Task: estimate the GGA-PBEsol result for the point defect Sb_Si in Ge2 Pb1 Si1 in P-4m2, No. 115 (substitution level 1/8).
Answer: energy of substitution 0.36 eV

Task: estimate the GGA-PBEsol result for the point defect N_O (next to 1 Mg and 3 Mo) in majindeite (Mg2Mo3O8) (substitution level 1/16) (remark: doubtful: the cell's symmetry or starting geometry may have kept it from a lower structure).
Answer: energy of substitution 3.43 eV

Task: estimate the GGA-PBEsol result for F substituting for O (site 3 of 3) in Al4CO4 in Cmc21 (1 in 16).
Answer: energy of substitution 2.83 eV

Q: What does SCAN give for the point defect Fe_Co in Co1 Ni2 Si6 in Immm, No. 71 (substitution level 1/4) (remark: doubtful: it includes the strain energy of another functional's geometry)?
A: The energy of substitution is 0.33 eV.

Task: estimate the GGA-PBE result for Fe substituting for Mo (site 2 of 3) in WMo3Se8 in Pmm2 (1 in 6) (remark: doubtful: it includes the strain energy of another functional's geometry).
Answer: energy of substitution 2.32 eV

Q: What does WC give for Si substituting for Al (5-fold site) in BaAl4 in I4/mmm (1 in 20) (remark: doubtful: it includes the strain energy of another functional's geometry)?
A: The energy of substitution is -0.08 eV.

Q: What does r²SCAN give for the point defect Tl_Sn (next to 4 Ge) in Ge1 Si1 Sn1 in P3m1, No. 156 (substitution level 1/8) (remark: doubtful)?
A: The energy of substitution is 0.84 eV.

Q: What does LAK give for the point defect Ge_Bi in Bi1 Ga1 In2 P2 in P3m1, No. 156 (substitution level 1/4) (remark: doubtful: it includes the strain energy of another functional's geometry)?
A: The energy of substitution is -0.15 eV.

Q: What does PET-OMAD-S (machine-learned potential) give for the point defect In_Cd in As1 Cd2 P3 in C2, No. 5 (substitution level 1/8)?
A: The energy of substitution is 0.38 eV.

Task: estimate the DFT-LDA result for the point defect Bi_Se in S3 Se1 Sn2 in Pmc21, No. 26 (substitution level 1/4) (remark: doubtful: it includes the strain energy of another functional's geometry).
Answer: energy of substitution 1.36 eV

Q: What does r²SCAN give for the point defect Ag_Ni (site 1 of 2) in Co1 Ni3 Si8 in Cmmm, No. 65 (substitution level 1/6)?
A: The energy of substitution is 3.97 eV.

Task: estimate the GGA-PBE result for Ge substituting for Al (next to 9 Al and 3 Cu) in CuAl3 in C2/m (1 in 27) (remark: doubtful: it includes the strain energy of another functional's geometry).
Answer: energy of substitution 0.62 eV

Task: estimate the rSCAN result for the point defect In_Ge in Cd3 Ge1 S4 in R3m, No. 160 (substitution level 1/4) (remark: doubtful: it includes the strain energy of another functional's geometry).
Answer: energy of substitution -0.72 eV

Q: What does SevenNet-l3i5+D3(BJ) (machine-learned potential) give for the point defect Cl_O (4-fold site) in O4 Si1 Sn1 in Cmmm, No. 65 (substitution level 1/16)?
A: The energy of substitution is 2.94 eV.

Task: estimate the PET-MAD-S 1.6 (machine-learned potential) result for the point defect Te_Sb in In2 P1 Sb1 in R3m, No. 160 (substitution level 1/7).
Answer: energy of substitution -0.47 eV

Task: estimate the MACE-MPA-0 (machine-learned potential) result for the point defect Pt_Ni in 1T-NiTe2 (substitution level 1/9).
Answer: energy of substitution -0.42 eV